With GGA-PBE, we obtain for Fe₂Ir₂Al (I4/mmm) a formation energy of -0.38 eV/atom. Calculations on MnAs₂O₆ (P3̄1m) (double counting: following, kelvin: 600) with PBEsol+DMFT at 600 K, paramagnetic yield a gap of the paramagnet by DMFT of 3.3 eV, a paramagnet's largest lasting local moment along one axis by DMFT of 4.9 μB and a largest instantaneous local moment along one axis by DMFT of 4.89 μB. With r2SCAN+rVV10, we obtain for CsTlTe₂ (I4̄m2) a volume of 40.7 Å³/atom. With r2SCAN+rVV10, we obtain for LiInSe₂ (Ibam) a density of 4.81 g/cm³, an energy above competing phases of 110 meV/atom and a cohesive energy of 3.33 eV/atom. Measurements on LiInSe2 (orthorhombic, Pna21) find a density of 4.47 g/cm³.